## Ag$_3$GeS$_4$ (#31), ε_[001] = -2%, uniaxial
DFT-PBEsol results
reflectivity at 589 nm: 18.91 %
n at 589 nm: 2.499
imaginary part of the refractive index at 589 nm: 0.289
n at 193 nm: 2.223
imaginary part of the refractive index at 193 nm: 1.588

## SnAlCuSe$_4$ (#74)
DFT-r2SCAN results
reflectivity at 589 nm: 29.02 %
n at 589 nm: 3.233
imaginary part of the refractive index at 589 nm: 0.548
n at 193 nm: 1.971
imaginary part of the refractive index at 193 nm: 2.341

## Zn$_2$AgLa (#225), with the lattice vectors of ZrAgZn$_2$
DFT-PBEsol results
reflectivity at 589 nm: 57.46 %
n at 589 nm: 3.233
imaginary part of the refractive index at 589 nm: 3.533
n at 193 nm: 2.045
imaginary part of the refractive index at 193 nm: 2.225

## Sn$_2$CuPd$_9$ (#123)
DFT-PBEsol results
reflectivity at 589 nm: 66.48 %
n at 589 nm: 2.319
imaginary part of the refractive index at 589 nm: 4.081
imaginary part of the refractive index at 193 nm: 1.604

## NiPd$_2$Fe$_4$Mn (#123), ε_[100] = -1.2%, uniaxial
DFT-PBEsol results
reflectivity at 589 nm: 64.42 %
n at 589 nm: 2.967
imaginary part of the refractive index at 589 nm: 4.198
n at 193 nm: 1.064
imaginary part of the refractive index at 193 nm: 1.917

## ordered Cd$_{0.5}$Hg$_{0.5}$Se$_{0.75}$Te$_{0.25}$ (#156)
WC results
reflectivity at 589 nm: 29.79 %
n at 589 nm: 3.225
imaginary part of the refractive index at 589 nm: 0.723
n at 193 nm: 1.741
imaginary part of the refractive index at 193 nm: 1.896

## SrCoZnGa2 (P4/mmm)
DFT (LDA) results
reflectivity at 589 nm: 50.96 %
n at 589 nm: 4.098
imaginary part of the refractive index at 589 nm: 2.727
n at 193 nm: 1.074
imaginary part of the refractive index at 193 nm: 1.961

## 1T-TiSe2 (P-3m1), -0.75% uniaxial strain along [1-100]
MS2 results
reflectivity at 589 nm: 37.58 %
n at 589 nm: 2.051
imaginary part of the refractive index at 589 nm: 1.958
n at 193 nm: 1.097
imaginary part of the refractive index at 193 nm: 1.591
experimental value: unstrained TiSe2 (P-3m1): refractive index = 5.92